DFT results

tetragonal BaMg<sub>2</sub>AgGe in I4mm, tetragonal, neutral germanium-on-silver antisite defect (Ge<sub>Ag</sub>), 25 atoms/cell by r2SCAN → average outward movement of the atoms coordinating the defect site -0.030 Å, largest displacement of a host atom 0.091 Å
tetragonal MgCd<sub>5</sub>Te<sub>6</sub> in P-4m2, tetragonal, neutral cadmium-site vacancy (V<sub>Cd</sub>) (site 2 of 3), 24 atoms/cell by r2SCAN → average outward movement of the atoms coordinating the defect site -0.217 Å, largest displacement of a host atom 0.235 Å
CsKCdSn in Amm2, neutral Cs vacancy, 32-atom cell by r2SCAN → average outward movement of the atoms coordinating the defect site -0.164 Å, largest displacement of a host atom 1.061 Å
tetragonal LaFeSi<sub>3</sub> in I4mm, tetragonal, neutral lanthanum-site vacancy (V<sub>La</sub>), 25 atoms/cell by r2SCAN → average outward movement of the atoms coordinating the defect site -0.156 Å, largest displacement of a host atom 0.338 Å
tetragonal Ga<sub>4</sub>P<sub>3</sub>Sb in I-42m, tetragonal, neutral phosphorus-site vacancy (V<sub>P</sub>) (site 1 of 2), 32 atoms/cell by r2SCAN → average outward movement of the atoms coordinating the defect site -0.115 Å, largest displacement of a host atom 0.724 Å
orthorhombic SrMg<sub>2</sub>Ti<sub>2</sub>O<sub>7</sub> in Imm2, orthorhombic, neutral magnesium-on-titanium antisite defect (Mg<sub>Ti</sub>), 24 atoms/cell by r2SCAN → average outward movement of the atoms coordinating the defect site 0.076 Å, largest displacement of a host atom 0.133 Å
tetragonal Zr<sub>2</sub>TiNi<sub>9</sub> in P4/mmm, tetragonal, neutral zirconium-site vacancy (V<sub>Zr</sub>), 48 atoms/cell by r2SCAN → average outward movement of the atoms coordinating the defect site -0.082 Å, largest displacement of a host atom 0.102 Å
cubic AgInBi in F-43m, cubic, neutral bismuth-site vacancy (V<sub>Bi</sub>), 24 atoms/cell by r2SCAN → average outward movement of the atoms coordinating the defect site -0.080 Å, largest displacement of a host atom 0.113 Å
rhombohedral Ta<sub>3</sub>MoS<sub>7</sub>Se in R3m, rhombohedral, neutral molybdenum-on-tantalum antisite defect (Mo<sub>Ta</sub>) (site 2 of 3), 36 atoms/cell by r2SCAN+D3(BJ) → average outward movement of the atoms coordinating the defect site -0.033 Å, largest displacement of a host atom 0.036 Å
tetragonal Sr<sub>2</sub>CaPd<sub>4</sub>In<sub>3</sub> in P-4m2, tetragonal, neutral palladium-site vacancy (V<sub>Pd</sub>) (site 2 of 3), 30 atoms/cell by r2SCAN → average outward movement of the atoms coordinating the defect site -0.254 Å, largest displacement of a host atom 0.259 Å
Ga6PAs2Sb3 in P1, neutral Ga vacancy (site 2 of 6), 24-atom cell by r2SCAN → average outward movement of the atoms coordinating the defect site -0.240 Å, largest displacement of a host atom 0.353 Å
trigonal Ti<sub>3</sub>InS<sub>6</sub> in P-3m1, trigonal, neutral titanium-site vacancy (V<sub>Ti</sub>) (site 2 of 2), 30 atoms/cell by r2SCAN+rVV10 → average outward movement of the atoms coordinating the defect site 0.144 Å, largest displacement of a host atom 3.796 Å
Ba6PdAu2Ag in R3, neutral Au vacancy (next to 6 Ba and 1 Pd), 30-atom cell by PBEsol → average outward movement of the atoms coordinating the defect site 0.052 Å, largest displacement of a host atom 0.218 Å
tetragonal PtCu<sub>2</sub>Al in P4/mmm, tetragonal, neutral copper-on-platinum antisite defect (Cu<sub>Pt</sub>), 32 atoms/cell by r2SCAN → average outward movement of the atoms coordinating the defect site -0.023 Å, largest displacement of a host atom 0.039 Å
LaRhNiSnAs in P4/nmm, neutral As-on-Rh antisite, 30-atom cell by r2SCAN → average outward movement of the atoms coordinating the defect site 0.127 Å, largest displacement of a host atom 0.350 Å
triclinic Ga<sub>2</sub>B<sub>2</sub>P<sub>3</sub>Sb in P1, triclinic, neutral phosphorus-site vacancy (V<sub>P</sub>) (site 2 of 6), 32 atoms/cell by r2SCAN (remark: doubtful: the result may have an error that comes from the set-up or the analysis) → average outward movement of the atoms coordinating the defect site 0.294 Å
Pd5SnGe in P4/mmm, neutral Pd vacancy (12-fold site), 28-atom cell by r2SCAN → average outward movement of the atoms coordinating the defect site -0.028 Å, largest displacement of a host atom 0.041 Å
hexagonal MnFe<sub>6</sub>Ga in P-6m2, hexagonal, neutral iron-site vacancy (V<sub>Fe</sub>) (site 2 of 2), 24 atoms/cell by r2SCAN → average outward movement of the atoms coordinating the defect site -0.032 Å, largest displacement of a host atom 0.486 Å
orthorhombic MgZn<sub>3</sub>Si<sub>2</sub>O<sub>8</sub> in Imm2, orthorhombic, neutral oxygen-site vacancy (V<sub>O</sub>) (next to 1 Si and 3 Zn), 28 atoms/cell by r2SCAN → average outward movement of the atoms coordinating the defect site -0.167 Å, largest displacement of a host atom 0.410 Å
triclinic InGa<sub>6</sub>Sb<sub>7</sub> in P1, triclinic, neutral gallium-site vacancy (V<sub>Ga</sub>) (site 5 of 6), 28 atoms/cell by PBEsol → average outward movement of the atoms coordinating the defect site -0.343 Å, largest displacement of a host atom 0.414 Å
hexagonal HfNiAl in P-62m, hexagonal, neutral nickel-site vacancy (V<sub>Ni</sub>) (9-fold site), 27 atoms/cell by r2SCAN → average outward movement of the atoms coordinating the defect site -0.007 Å, largest displacement of a host atom 0.061 Å
monoclinic Sr<sub>2</sub>AgGa in P2<sub>1</sub>/m, monoclinic, neutral strontium-site vacancy (V<sub>Sr</sub>) (next to 4 Ag and 3 Ga), 32 atoms/cell by r2SCAN → average outward movement of the atoms coordinating the defect site 0.053 Å, largest displacement of a host atom 0.188 Å
tetragonal TaPd<sub>9</sub>Sb<sub>2</sub> in P4/mmm, tetragonal, neutral tantalum-on-palladium antisite defect (Ta<sub>Pd</sub>) (site 4 of 4), 24 atoms/cell by r2SCAN → average outward movement of the atoms coordinating the defect site 0.014 Å, largest displacement of a host atom 0.164 Å
orthorhombic VW<sub>4</sub>Ge<sub>2</sub>Si<sub>8</sub> in Fmm2, orthorhombic, neutral tungsten-site vacancy (v<sub>W</sub>) (next to 1 Ge and 9 Si), 45 atoms/cell by r2SCAN → average outward movement of the atoms coordinating the defect site -0.048 Å, largest displacement of a host atom 0.155 Å
cubic Mn<sub>11</sub>Si<sub>5</sub> in Pm-3m, cubic, neutral silicon-on-manganese antisite defect (Si<sub>Mn</sub>) (next to 3 Mn and 5 Si), 32 atoms/cell by r2SCAN (remark: doubtful) → average outward movement of the atoms coordinating the defect site 0.061 Å, largest displacement of a host atom 0.179 Å
orthorhombic In<sub>4</sub>GaAsSb<sub>4</sub> in Imm2, orthorhombic, neutral antimony-site vacancy (V<sub>Sb</sub>) (site 2 of 4), 30 atoms/cell by r2SCAN → average outward movement of the atoms coordinating the defect site -0.224 Å, largest displacement of a host atom 1.168 Å
triclinic Ni<sub>3</sub>Si<sub>4</sub> in P-1, triclinic, neutral nickel-site vacancy (V<sub>Ni</sub>) (10-fold site), 35 atoms/cell by r2SCAN → average outward movement of the atoms coordinating the defect site -0.061 Å, largest displacement of a host atom 0.176 Å
Mg3Y2Cu in R-3m, neutral Y vacancy, 24-atom cell by r2SCAN → average outward movement of the atoms coordinating the defect site 0.062 Å, largest displacement of a host atom 0.344 Å
monoclinic TiMnO<sub>4</sub> in P2<sub>1</sub>/c, monoclinic, neutral manganese-site vacancy (V<sub>Mn</sub>), 36 atoms/cell by r2SCAN → average outward movement of the atoms coordinating the defect site 0.117 Å, largest displacement of a host atom 0.217 Å
ScCu9Al2 in C2/m, neutral Cu vacancy (6-fold site), 36-atom cell by r2SCAN → average outward movement of the atoms coordinating the defect site -0.499 Å, largest displacement of a host atom 1.137 Å
triclinic Cd<sub>2</sub>P<sub>2</sub>O<sub>7</sub> (cadmium pyrophosphate) in P-1, triclinic, neutral oxygen-site vacancy (V<sub>O</sub>) (site 1 of 7), 44 atoms/cell by r2SCAN → average outward movement of the atoms coordinating the defect site -0.237 Å, largest displacement of a host atom 0.327 Å
LiTiNO in Pmmn, neutral Ti-on-Li antisite, 32-atom cell by PBEsol → average outward movement of the atoms coordinating the defect site -0.095 Å, largest displacement of a host atom 0.127 Å